compound & system & method & remark & result \\
\hline
the aqueous cleavage of the In-O bond of In(OH)2(H2O)-OSn(OH)3 (a cluster model of an oxide of In, Ga, Zn or Sn, such as IGZO or ITO) by HF & 3 further explicit waters, etchant at 1 mol/L, a path on which the metal first binds the new group & r2SCAN-D4/SMD//B3LYP-D4 & this method missed its lab check; includes the metal's uptake of water; the metal may hold too few waters; forms with a further bridge, which can be much lower, were left out & Gibbs energy change ΔG for forming the prereaction complex from the separated reactants at 25 °C -92.9 kJ mol⁻¹; Gibbs energy of activation Δ‡G for TS1 measured from the isolated reactants (formation of the In-F bond, 25 °C) -68.3 kJ mol⁻¹; Gibbs free energy change from the separated reactants to the bond-intact intermediate bearing a new non-water ligand on the metal center at 25 °C -116.3 kJ mol⁻¹; Gibbs free energy of TS2 (In–O bond cleavage) relative to the separated reactants at 25 °C -72.4 kJ mol⁻¹; Gibbs free energy change from the separated reactants to the product complex at 25 °C -84.2 kJ mol⁻¹ \\
breaking of the Si-N bond in a cluster model of SiCN, Si(NH$_{2}$)$_{3}$-NHCH$_{3}$, on reaction with H$_{3}$PO$_{4}$ in the aqueous phase & 3 further explicit waters, etchant at 1 mol/L, associative path & ωB97M-V/SMD//B3LYP-D4 & this method missed its lab check & Gibbs energy change ΔG for forming the prereaction complex from the separated reactants at 25 °C -27.9 kJ mol⁻¹; activation free energy ΔG‡ from the isolated reactants to TS1 at 25 °C (H transfer with formation of the Si-O bond) -6.2 kJ mol⁻¹; relative Gibbs energy of intermediate 1 (adduct, 25 °C, separated reactants = 0) -90.3 kJ mol⁻¹; ΔG(separated reactants → TS2) at 25 °C (H transfer) -61.1 kJ mol⁻¹; ΔG of the second intermediate vs. separated reactants (adduct, 25 °C) -72.6 kJ mol⁻¹; TS3 free energy referenced to the free reactants (Si-O bond making, 25 °C) -52.8 kJ mol⁻¹ \\
Si–O bond cleavage in Si(OH)$_{3}$-OZr(OH)$_{3}$ (zirconium silicate cluster model) by HF with H$_{3}$O⁺ in aqueous solution & 3 further explicit waters, etchant at 1 mol/L, its parts already together, associative path & r2SCAN-D4/SMD//B3LYP-D4 & this method missed its lab check; includes the metal's uptake of water; the metal may hold too few waters; forms with a further bridge, which can be much lower, were left out & Gibbs energy change ΔG for forming the prereaction complex from the separated reactants at 25 °C -78.4 kJ mol⁻¹; Gibbs energy of activation Δ‡G for TS1 measured from the isolated reactants (formation of the Si-F bond, 25 °C) -37.2 kJ mol⁻¹; relative Gibbs energy of intermediate 1 (adduct, 25 °C, separated reactants = 0) -47.0 kJ mol⁻¹; Gibbs free energy change from the isolated reactants to the second transition state (involving 3 H transfers) at 25 °C -36.0 kJ mol⁻¹; ΔG of the second intermediate vs. separated reactants (adduct, 25 °C) -56.5 kJ mol⁻¹; free energy at 25 °C of the third activated complex (cleavage of the Si-O bond) with the separated reactants taken as zero -33.5 kJ mol⁻¹ \\
aqueous oxidation of the Si-H bond of Si-H at a corner of a ten-atom cage cut from silicon and capped with H, as on a (111) face (a cluster model of silicon) by H2O2 & 3 further explicit waters, etchant at 1 mol/L, multistep oxidation & r2SCAN-D4/SMD//B3LYP-D4 & this method missed its lab check & Gibbs energy change ΔG for forming the prereaction complex from the separated reactants at 25 °C 28.2 kJ mol⁻¹; ΔG of the adduct intermediate with respect to the separate reactants at 25 °C 90.0 kJ mol⁻¹; TS2 free energy at 25 °C referenced to infinitely separated reactants (H-O bond making, Si-H and O-O bond breaking) 102.8 kJ mol⁻¹; Gibbs free energy change from the separated reactants to the product complex at 25 °C -379.8 kJ mol⁻¹ \\
the aqueous cleavage of the Si-N bond of Si(NH2)3-NHSiH3 (a cluster model of silicon nitride) by OH⁻ & 3 further explicit waters, etchant at 1 mol/L, associative path & ωB97M-V/SMD//B3LYP-D4 & this method missed its lab check & Gibbs energy change ΔG for forming the prereaction complex from the separated reactants at 25 °C 27.9 kJ mol⁻¹; Gibbs energy of activation Δ‡G for TS1 measured from the isolated reactants (formation of the Si-O bond, 25 °C) 63.3 kJ mol⁻¹; relative Gibbs energy of intermediate 1 (adduct, 25 °C, separated reactants = 0) 42.1 kJ mol⁻¹; ΔG(separated reactants → TS2) at 25 °C (H transfer) 66.9 kJ mol⁻¹; ΔG of the second intermediate vs. separated reactants (adduct, 25 °C) 63.4 kJ mol⁻¹; Gibbs free energy change from the separated reactants to the product complex at 25 °C -10.8 kJ mol⁻¹ \\
aqueous cleavage of the Si-O bond of Si(OH)2-O in the ring Si(OH)2O(Si(OH)2O)3 (a cluster model of SiO2) by H3PO4 & 3 further explicit waters, etchant at 1 mol/L, associative path & r2SCAN-D4/SMD//B3LYP-D4 & this method missed its lab check & Gibbs energy change ΔG for forming the prereaction complex from the separated reactants at 25 °C -21.9 kJ mol⁻¹; Gibbs energy of activation Δ‡G for TS1 measured from the isolated reactants (formation of the Si-O bond, 25 °C) 38.2 kJ mol⁻¹; ΔG of the adduct intermediate with respect to the separate reactants at 25 °C 33.8 kJ mol⁻¹; ΔG‡ of the second TS (Si–O scission with H transfer, 25 °C) measured from the separated reactants 47.0 kJ mol⁻¹; Gibbs free energy change from the separated reactants to the product complex at 25 °C 0.7 kJ mol⁻¹ \\
the aqueous cleavage of the Ga-O bond of Ga(OH)2(H2O)-OGa(OH)2(H2O) (a cluster model of Ga2O3) by acid hydrolysis with H3O⁺ & 3 further explicit waters, etchant at 1 mol/L, hydrolysis & LC-ωPBE-D3(BJ)/SMD//B3LYP-D4 & this method missed its lab check; includes the metal's uptake of water; the metal may hold too few waters; forms with a further bridge, which can be much lower, were left out & Gibbs energy change ΔG for forming the prereaction complex from the separated reactants at 25 °C -8.2 kJ mol⁻¹; transition-state Gibbs energy with respect to the separated reactants (Ga–O scission, 25 °C) 25.3 kJ mol⁻¹; Gibbs free energy change from the separated reactants to the product complex at 25 °C -0.3 kJ mol⁻¹ \\
aqueous-phase oxidation by peroxyacetic acid of the Si-Si bond in silicon modeled as a SiH$_{2}$(OH)-SiH$_{2}$SiH$_{3}$ cluster & 3 further explicit waters, etchant at 1 mol/L, multistep oxidation & PBE0-D3(BJ)/SMD//B3LYP-D4 & this method missed its lab check & Gibbs energy change ΔG for forming the prereaction complex from the separated reactants at 25 °C 15.8 kJ mol⁻¹; first transition-state Gibbs energy referenced to infinitely separated reactants (silicon–oxygen bond formation and 3 hydrogen transfers, 25 °C) 68.8 kJ mol⁻¹; ΔG of the adduct intermediate with respect to the separate reactants at 25 °C 67.6 kJ mol⁻¹; Gibbs free energy change from the free reactants to the second transition state (Si–O bond forms as the Si–Si and O–O bonds break) at 25 °C 75.4 kJ mol⁻¹; Gibbs free energy change from the separated reactants to the product complex at 25 °C -488.4 kJ mol⁻¹ \\
cleavage of the Si-N bond in Si(NH$_{2}$)(OH)$_{2}$-NHSiH$_{3}$ (a Si3N4 model cluster) by aqueous F⁻ & 3 further explicit waters, etchant at 1 mol/L, associative path & LC-ωPBE-D3(BJ)/SMD//B3LYP-D4 & this method missed its lab check & Gibbs energy change ΔG for forming the prereaction complex from the separated reactants at 25 °C 25.8 kJ mol⁻¹; Gibbs energy of activation Δ‡G for TS1 measured from the isolated reactants (formation of the Si-F bond, 25 °C) 50.4 kJ mol⁻¹; relative Gibbs energy of intermediate 1 (adduct, 25 °C, separated reactants = 0) 43.9 kJ mol⁻¹; ΔG(separated reactants → TS2) at 25 °C (H transfer) 72.6 kJ mol⁻¹; ΔG of the second intermediate vs. separated reactants (adduct, 25 °C) 63.4 kJ mol⁻¹; Gibbs free energy of TS3 (H transfer) relative to the separated reactants at 25 °C 68.5 kJ mol⁻¹ \\
Ge(OH)$_{2}$F–SiH$_{3}$ + H2O (aqueous Ge–Si cleavage, SiGe cluster model) & 3 further explicit waters, in pure water, associative path & ωB97M-V/C-PCM//B3LYP-D4 & this method missed its lab check & Gibbs energy change ΔG for forming the prereaction complex from the separated reactants at 25 °C 13.5 kJ mol⁻¹; first transition-state Gibbs energy referenced to infinitely separated reactants (germanium–oxygen bond formation and 2 hydrogen transfers, 25 °C) 64.6 kJ mol⁻¹; relative Gibbs energy of intermediate 1 (adduct, 25 °C, separated reactants = 0) 54.7 kJ mol⁻¹; ΔG(separated reactants → Int2) at 25 °C, with the bond cleaved and a new substituent on the central atom 195.9 kJ mol⁻¹; Gibbs free energy of TS3 (2 H transfers) relative to the separated reactants at 25 °C 200.5 kJ mol⁻¹; Gibbs free energy change from the separated reactants to the product complex at 25 °C 7.8 kJ mol⁻¹ \\
breaking of the Si-O bond in a cluster model of SiO$_{2}$, SiF$_{3}$-OSi(OH)$_{3}$, on reaction with H$_{2}$F$_{3}$⁻ in the aqueous phase & 3 further explicit waters, etchant at 1 mol/L, associative path & PBE0-D3(BJ)/SMD//B3LYP-D4 & this method missed its lab check & Gibbs energy change ΔG for forming the prereaction complex from the separated reactants at 25 °C 1.3 kJ mol⁻¹; Gibbs energy of activation Δ‡G for TS1 measured from the isolated reactants (formation of the Si-F bond, 25 °C) 10.4 kJ mol⁻¹; relative Gibbs energy of intermediate 1 (adduct, 25 °C, separated reactants = 0) -23.2 kJ mol⁻¹; relative Gibbs energy of TS2 (Si-F formation and H transfer, 25 °C, separated reactants = 0) 3.8 kJ mol⁻¹; ΔG of the second intermediate vs. separated reactants (adduct, 25 °C) -17.9 kJ mol⁻¹; free energy of adduct intermediate IM3 with respect to the isolated reactants at 25 °C -25.8 kJ mol⁻¹ \\
Y–O bond cleavage in Y(OH)F(H$_{2}$O)-OY(OH)$_{2}$(H$_{2}$O) (a cluster model of Y$_{2}$O$_{3}$) by H$_{2}$O$_{2}$ in aqueous solution with the reagent's O–O bond left intact & 3 further explicit waters, etchant at 1 mol/L, a path on which the metal first binds the new group & r2SCAN-D4/SMD//B3LYP-D4 & this method missed its lab check; includes the metal's uptake of water; the metal may hold too few waters; forms with a further bridge, which can be much lower, were left out & Gibbs energy change ΔG for forming the prereaction complex from the separated reactants at 25 °C -66.0 kJ mol⁻¹; activation free energy ΔG‡ from the isolated reactants to TS1 at 25 °C (H transfer with formation of the Y-O bond) -53.6 kJ mol⁻¹; Gibbs free energy change from the separated reactants to the bond-intact intermediate bearing a new non-water ligand on the metal center at 25 °C -96.9 kJ mol⁻¹; Gibbs free energy of TS2 (Y–O bond cleavage) relative to the separated reactants at 25 °C -64.3 kJ mol⁻¹; Gibbs free energy change from the separated reactants to the product complex at 25 °C -73.1 kJ mol⁻¹ \\
Si-N bond breaking in silicon nitride (modeled by the cluster Si(OH)$_{3}$-N(SiH$_{3}$)$_{2}$) by an aqueous HF/HOAc etchant & 3 further explicit waters, etchant at 1 mol/L, its parts already together, associative path & ωB97M-V/SMD//B3LYP-D4 & this method missed its lab check & Gibbs energy change ΔG for forming the prereaction complex from the separated reactants at 25 °C 16.1 kJ mol⁻¹; Gibbs energy of activation Δ‡G for TS1 measured from the isolated reactants (formation of the Si-F bond, 25 °C) 54.8 kJ mol⁻¹; relative Gibbs energy of intermediate 1 (adduct, 25 °C, separated reactants = 0) 28.9 kJ mol⁻¹; Gibbs free energy change from the isolated reactants to the second transition state (involving 2 H transfers) at 25 °C 63.4 kJ mol⁻¹; ΔG of the second intermediate vs. separated reactants (adduct, 25 °C) 10.9 kJ mol⁻¹; free energy at 25 °C of the third activated complex (cleavage of the Si-N bond) with the separated reactants taken as zero 18.0 kJ mol⁻¹ \\
aqueous oxidation of the Ge-Ge bond of GeH2(GeH3)-GeH3 (a cluster model of germanium) by H2O2 with HF & 3 further explicit waters, etchant at 1 mol/L, its parts already together, one-step oxidation & LC-ωPBE-D3(BJ)/SMD//B3LYP-D4 & this method missed its lab check & Gibbs energy change ΔG for forming the prereaction complex from the separated reactants at 25 °C 16.7 kJ mol⁻¹; Gibbs energy of the transition state relative to the separated reactants (2 Ge-O bonds form, Ge-Ge breaks, O-O breaks and H transfer, 25 °C) 196.3 kJ/mol; Gibbs free energy change from the separated reactants to the product complex at 25 °C -336.1 kJ mol⁻¹ \\
Si-N bond breaking by H2O (aqueous, Si3N4 cluster model Si(NH$_{2}$)$_{2}$(OH)-N(SiH$_{3}$)$_{2}$) & 3 further explicit waters, in pure water, associative path & PBE0-D3(BJ)/SMD//B3LYP-D4 & this method missed its lab check & Gibbs energy change ΔG for forming the prereaction complex from the separated reactants at 25 °C 4.2 kJ mol⁻¹; first transition-state Gibbs energy referenced to infinitely separated reactants (silicon–oxygen bond formation and 2 hydrogen transfers, 25 °C) 54.3 kJ mol⁻¹; ΔG of the adduct intermediate with respect to the separate reactants at 25 °C 4.0 kJ mol⁻¹; Gibbs free energy of TS2 (Si–N bond cleavage with 2 H transfers) relative to the separated reactants at 25 °C 52.9 kJ mol⁻¹; Gibbs free energy change from the separated reactants to the product complex at 25 °C -40.3 kJ mol⁻¹ \\
water-induced Si–O bond rupture facilitated by aqueous H$_{3}$PO$_{4}$ in the organosilicate low-k model compound Si(CH$_{3}$)$_{2}$(OH)-OSiH$_{3}$ & 3 further explicit waters, etchant at 1 mol/L, associative path & PBE0-D3(BJ)/SMD//B3LYP-D4 & this method missed its lab check & Gibbs energy change ΔG for forming the prereaction complex from the separated reactants at 25 °C 15.8 kJ mol⁻¹; first transition-state Gibbs energy referenced to infinitely separated reactants (silicon–oxygen bond formation and 2 hydrogen transfers, 25 °C) 98.8 kJ mol⁻¹; ΔG of the adduct intermediate with respect to the separate reactants at 25 °C 94.1 kJ mol⁻¹; ΔG‡ of the second TS (Si–O scission with H transfer, 25 °C) measured from the separated reactants 94.2 kJ mol⁻¹; Gibbs free energy change from the separated reactants to the product complex at 25 °C 15.6 kJ mol⁻¹ \\
aqueous cleavage of the B-O bond of B(OH)2-OSi(OH)3 (a cluster model of borosilicate glass) by F⁻ with NH4⁺ & 3 further explicit waters, etchant at 1 mol/L, its parts already together, associative path & LC-ωPBE-D3(BJ)/SMD//B3LYP-D4 & this method missed its lab check & Gibbs energy change ΔG for forming the prereaction complex from the separated reactants at 25 °C 9.5 kJ mol⁻¹; Gibbs energy of activation Δ‡G for TS1 measured from the isolated reactants (formation of the B-F bond, 25 °C) 40.6 kJ mol⁻¹; ΔG of the adduct intermediate with respect to the separate reactants at 25 °C 3.9 kJ mol⁻¹; Gibbs free energy of TS2 (B–O bond cleavage) relative to the separated reactants at 25 °C 66.3 kJ mol⁻¹; Gibbs free energy change from the separated reactants to the product complex at 25 °C 8.3 kJ mol⁻¹ \\
Ti-N bond breaking at the oxidized surface of titanium nitride (modeled by the cluster Ti(OH)$_{3}$-NHTi(OH)$_{3}$) by an aqueous Cl⁻ etchant & 3 further explicit waters, etchant at 1 mol/L, a path on which the metal first binds the new group & ωB97M-V/SMD//B3LYP-D4 & this method missed its lab check; includes the metal's uptake of water; the metal may hold too few waters; forms with a further bridge, which can be much lower, were left out & Gibbs energy change ΔG for forming the prereaction complex from the separated reactants at 25 °C -15.7 kJ mol⁻¹; Gibbs energy of activation Δ‡G for TS1 measured from the isolated reactants (formation of the Ti-Cl bond, 25 °C) 45.7 kJ mol⁻¹; free-energy difference at 25 °C (first intermediate, with the bond intact and a non-water entering group attached to the metal, minus separated reactants) 30.6 kJ mol⁻¹; Gibbs free energy change from the isolated reactants to the second transition state (involving 2 H transfers) at 25 °C 100.3 kJ mol⁻¹; ΔG(IM2) relative to isolated reactants (bond unbroken, new metal-bound group other than H₂O, T = 25 °C) -12.5 kJ mol⁻¹; free energy at 25 °C of the third activated complex (cleavage of the Ti-N bond) with the separated reactants taken as zero 8.2 kJ mol⁻¹ \\
the aqueous oxidation of the Ge-Si bond of GeF3-SiH3 (a cluster model of SiGe) by H2O2 & 3 further explicit waters, etchant at 1 mol/L, multistep oxidation & LC-ωPBE-D3(BJ)/SMD//B3LYP-D4 & this method missed its lab check & Gibbs energy change ΔG for forming the prereaction complex from the separated reactants at 25 °C 28.5 kJ mol⁻¹; intermediate-state free energy ΔG measured from the separate reactants at 25 °C (bond ruptured, nothing bound in its place) -23.2 kJ mol⁻¹; Gibbs energy of the second transition state relative to the separated reactants (Ge-O forms, O-O breaks and H transfer, 25 °C) 53.2 kJ/mol; Gibbs free energy change from the separated reactants to the product complex at 25 °C -439.6 kJ mol⁻¹ \\
breaking of the Si-O bond in a cluster model of SiO$_{2}$, Si(OH)$_{3}$-OSiH$_{3}$, on reaction with HF in the aqueous phase & 3 further explicit waters, etchant at 1 mol/L, associative path & LC-ωPBE-D3(BJ)/SMD//B3LYP-D4 & this method missed its lab check & Gibbs energy change ΔG for forming the prereaction complex from the separated reactants at 25 °C 18.1 kJ mol⁻¹; first transition-state Gibbs energy referenced to infinitely separated reactants (silicon–fluorine bond formation and 2 hydrogen transfers, 25 °C) 59.0 kJ mol⁻¹; relative Gibbs energy of intermediate 1 (adduct, 25 °C, separated reactants = 0) 38.7 kJ mol⁻¹; ΔG of the second intermediate vs. separated reactants (adduct, 25 °C) 42.8 kJ mol⁻¹; Gibbs free energy change from the separated reactants to the product complex at 25 °C 16.8 kJ mol⁻¹ \\
wet chemical oxidation of the Si-Ge bond in SiGe (cluster model SiH(GeH$_{3}$)$_{2}$-GeH$_{3}$) by HO$_{2}$⁻ in water & 3 further explicit waters, etchant at 1 mol/L, multistep oxidation & PBE0-D3(BJ)/SMD//B3LYP-D4 & this method missed its lab check & Gibbs energy change ΔG for forming the prereaction complex from the separated reactants at 25 °C 22.2 kJ mol⁻¹; Gibbs energy of activation Δ‡G for TS1 measured from the isolated reactants (formation of the Si-O bond, 25 °C) 41.2 kJ mol⁻¹; ΔG of the adduct intermediate with respect to the separate reactants at 25 °C 23.4 kJ mol⁻¹; TS2 free energy at 25 °C referenced to infinitely separated reactants (Ge-O bond making, Si-Ge and O-O bond breaking) 53.8 kJ mol⁻¹; Gibbs free energy change from the separated reactants to the product complex at 25 °C -389.1 kJ mol⁻¹ \\
aqueous-phase oxidation of Si(SiH$_{3}$)(OH)F-SiH$_{3}$ (a model cluster for silicon) by HO$_{2}$⁻ at the Si-Si bond & 3 further explicit waters, etchant at 1 mol/L, multistep oxidation & ωB97M-V/SMD//B3LYP-D4 & this method missed its lab check & Gibbs energy change ΔG for forming the prereaction complex from the separated reactants at 25 °C -24.0 kJ mol⁻¹; first transition-state Gibbs energy referenced to infinitely separated reactants (silicon–oxygen bond formation and 2 hydrogen transfers, 25 °C) 17.4 kJ mol⁻¹; ΔG of the adduct intermediate with respect to the separate reactants at 25 °C -33.4 kJ mol⁻¹; Gibbs free energy change from the free reactants to the second transition state (Si–O bond forms as the Si–Si and O–O bonds break) at 25 °C -9.8 kJ mol⁻¹; Gibbs free energy change from the separated reactants to the product complex at 25 °C -568.1 kJ mol⁻¹ \\
hydrolytic cleavage of the Ge–O bond in a Ge(OH)$_{3}$-OSiH$_{3}$ cluster representing the oxide of SiGe in water & 3 further explicit waters, in pure water, associative path & PBE0-D3(BJ)/SMD//B3LYP-D4 & this method missed its lab check & Gibbs energy change ΔG for forming the prereaction complex from the separated reactants at 25 °C 9.7 kJ mol⁻¹; Gibbs energy of activation Δ‡G for TS1 measured from the isolated reactants (formation of the Ge-O bond, 25 °C) 28.3 kJ mol⁻¹; relative Gibbs energy of intermediate 1 (adduct, 25 °C, separated reactants = 0) 27.7 kJ mol⁻¹; ΔG of the second intermediate vs. separated reactants (adduct, 25 °C) 46.9 kJ mol⁻¹; free energy of adduct intermediate IM3 with respect to the isolated reactants at 25 °C 45.1 kJ mol⁻¹; Gibbs free energy change from the separated reactants to the product complex at 25 °C 17.5 kJ mol⁻¹ \\
acid-hydrolytic rupture of the Si–N linkage of Si(OH)$_{3}$-NH$_{2}$ (a molecular model of silicon nitride) by H$_{3}$O⁺ in aqueous media & 2 further explicit waters, etchant at 1 mol/L, associative path & PBE0-D3(BJ)/SMD//B3LYP-D4 & this method missed its lab check & Gibbs energy change ΔG for forming the prereaction complex from the separated reactants at 25 °C -25.2 kJ mol⁻¹; Gibbs energy of activation Δ‡G for TS1 measured from the isolated reactants (formation of the Si-O bond, 25 °C) -12.2 kJ mol⁻¹; ΔG of the adduct intermediate with respect to the separate reactants at 25 °C -24.6 kJ mol⁻¹; Gibbs free energy of TS2 (Si–N bond cleavage with 4 H transfers) relative to the separated reactants at 25 °C 5.0 kJ mol⁻¹; Gibbs free energy change from the separated reactants to the product complex at 25 °C -85.9 kJ mol⁻¹ \\